{"formula": "H_i near the SiO2/Si0.75Ge0.25(110) interface, Si0.75Ge0.25 strained to Si", "case": "5.2 Å into the amorphous SiO2 from interface 2, bonded to 1 O at charge +1, bonded to 1 Si at charge -1", "xc": "DFT-r2SCAN", "remark": "one site in one model; shallow levels aren't counted; its depth differs with its charge", "stable charge across the gap of Si0.75Ge0.25 [e]": 1}